Calculated properties

[DFT (LDA)] ZnN4H8Br2 (C2/m), +2% biaxial strain in the (001) plane (remark: doubtful): hole effective mass mh* harmonically averaged over directions = 1.367 m_e
[DFT (PBEsol)] tetragonal FeCo2PtNi4 (P-4m2): average volume per atom = 11.2 Å³ per atom